Computed values

compound & space group & system & experiment & theory & remark & result \\
\hline
monoclinic BaSF & #12 & (100) surface plane, 5.9 Å thick layer & - & HSE12s & - & electron affinity (EA) 1.16 eV \\
trigonal ZrHf2C2N & #164 & neutral N-on-C antisite, periodic cell with 24 atoms & - & DFT-r2SCAN & - & mean density of states in a window of roughly ±0.4 eV centred on EF 0.180 states/eV per atom \\
IrNi3Ge2 & Pmc21 & Si substituting for Ge (next to 4 Ir and 5 Ni), 1 in 8 & - & DFT-PBEsol & - & ΔE_sub -0.97 eV \\
cubic NiNb3 & #223 & Pt substituting for Ni, 1/8 substitution & - & rMS-RPBEl & doubtful: it includes the strain energy of another functional's geometry & ΔE_sub -1.55 eV \\
Hf4Zr2C3N3 & Pmm2 & neutral Hf vacancy (site 4 of 4), 24-atom cell, from the pure elements & - & DFT-r2SCAN & - & formation enthalpy 4.77 eV \\
CdSiP2 & I-42d & (110) surface, 14.0 Å film & bulk CdSiP2 (I-42d): band gap 2.25 eV & DFT-HSE06 & - & calculated Eg 1.82 eV \\
tetragonal ZnLa2BaO5 & #140 & Ga substituting for Zn, 1/4 substitution & - & r2SCAN+D3(BJ)-ATM & - & ΔE_sub 1.18 eV \\
trigonal Sn2Sr & #164 & As substituting for Sn, 1/18 substitution & - & DFT-r2SCAN & - & ΔE_sub 0.23 eV \\
AgGaTe2 & R3m & (11-20) surface, 4.4 Å film & - & DFT-r2SCAN & - & electron affinity (EA) 3.64 eV \\
hexagonal Sc5Ge3 & #193 & Hf substituting for Sc (8-fold site), 1/20 substitution & - & r2SCAN+SOC & - & mean density of states in a window of roughly ±0.4 eV centred on EF 0.599 states/eV per atom \\
tetragonal Cu4I3Cl & #111 & S substituting for I (site 1 of 2), with 8.33% sulfur and -1% equibiaxial strain parallel to (001) in the ordered crystal's frame & - & DFT-PBEsol & doubtful & lattice parameter c 5.757 angstrom \\
WAl5 & P6322 & Mg substituting for W, 1 in 8 & - & PET-OMat-S (machine-learned potential) & - & ΔE_sub 1.98 eV \\
orthorhombic SiO2 & #19 & Be substituting for Si (site 2 of 2), Be doping level: 12.5% & - & DFT-PBEsol & doubtful: it relaxed to a cell whose proportions differ from the given one's by over 8% & net spin magnetization integrated over the cell 2 μ_B; maximum local spin moment 0.399 μ_B \\
monoclinic ZnCu2SiSe2Te2 & #5 & In substituting for Zn, In doping level: 16.7% & - & DFT-HSE06 & - & calculated maximum bandgap in the neighbourhood of the Fermi energy 0.972 eV; calculated HOMO-LUMO energy gap ΔEHL 0.000 eV \\
orthorhombic CaLiAs & #62 & (001) surface plane, 3.9 Å thick layer & - & MS0 & doubtful: it includes the strain energy of another functional's geometry & γ_surf 0.75 J/m^2 \\
monoclinic Al2ZnY8 & #12 & - & - & DFT-r2SCAN & - & formation enthalpy -0.23 eV atom⁻¹ \\
Bi3O5 & P-1 & Sn substituting for Bi (site 1 of 4), 1 in 12 & - & DFT-PBEsol & - & net spin magnetization integrated over the cell 1 μ_B; maximum local spin moment 0.161 μ_B \\
monoclinic AlGaInP3 & #6 & Si substituting for Ga (site 1 of 2), 1/4 substitution & - & vdW-DF-C09 & - & calculated maximum bandgap in the neighbourhood of the Fermi energy 0.950 eV; calculated HOMO-LUMO energy gap ΔEHL 0.000 eV \\
orthorhombic Zn2PdCu3Ca & #42 & - & - & DFT-r2SCAN & - & mean density of states in a window of roughly ±0.4 eV centred on EF 0.325 states/eV per atom; ΔH_mix relative to CaCu4Zn2 (I4/mmm) and CaPd4Zn2 (I4/mmm) -30.01 meV/atom \\
orthorhombic SnPdS & #29 & (010) surface plane, 6.1 Å thick layer & - & DFT-HSE06 & - & calculated Eg 0.00 eV \\
orthorhombic U3O8 & #63 & Er substituting for U (site 1 of 3), 1/12 substitution & - & PBEsol0 & - & calculated HOMO-LUMO energy gap ΔEHL 2.454 eV; net spin magnetization integrated over the cell 8 μ_B; maximum local spin moment 2.971 μ_B \\
Y2IrRh & Fm-3m & Pt substituting for Ir, 1 in 8 & - & DFT-HSE06 & - & ΔE_sub -0.75 eV \\
tetragonal AuCu3La2As4 & #115 & neutral As monovacancy (site 1 of 3), periodic cell with 40 atoms & - & DFT-HSE06 & - & mean density of states in a window of roughly ±0.4 eV centred on EF 0.155 states/eV per atom \\
trigonal Zn2MgS3 & #157 & As substituting for S (next to 4 Zn), 1/18 substitution & - & DFT (LDA) & doubtful: it includes the strain energy of another functional's geometry & ΔE_sub 2.98 eV \\
tetragonal AlCu2Y3 & #123 & neutral Y monovacancy (14-fold site), periodic cell with 24 atoms & - & DFT-r2SCAN & - & average outward relaxation of the first-neighbor shell around the defect -0.069 angstrom; max. displacement of host atoms 0.604 angstrom \\
tetragonal SnZnAgNaS4 & #82 & - & - & DFT-PBEsol & doubtful & total (electronic + ionic) dielectric constant 9.1 \\
cubic Co7Ir & #225 & Ni substituting for Co (next to 12 Co), 1/28 substitution & - & DFT-PBEsol & - & ΔE_sub -0.07 eV \\
hexagonal CuZr6Te2 & #189 & (10-10) surface plane, 13.1 Å thick layer & - & optPBE-vdW & doubtful: it includes the strain energy of another functional's geometry & γ_surf 1.33 J/m^2 \\
monoclinic Sn2NbS4Se2 & #12 & - & - & HSE06+D3(BJ) & - & mean density of states in a window of roughly ±0.4 eV centred on EF 0.183 states/eV per atom \\
InGa2Al2Sb5 & Cm & (010) surface, 4.4 Å film & - & DFT-PBEsol & - & calculated direct band gap 1.340 eV \\
monoclinic Ga2CuAgSe2Te2 & #5 & I substituting for Te, 1/10 substitution & - & r2SCAN+D3(BJ)-ATM & doubtful & ΔE_sub 0.75 eV \\
hexagonal Ni2ScSb & #194 & (10-10) surface plane, 3.6 Å thick layer & - & DFT-PBEsol & doubtful: the average over energy may be far from the value at the Fermi level itself, and can even change the other way & mean density of states in a window of roughly ±0.2 eV centred on EF 0.658 states/eV per atom \\